SrPd$_2$SnAs (P4/nmm) | r2SCAN | ε′(633 nm) -7.4 | dielectric loss factor ε″ at 633 nm wavelength 9.9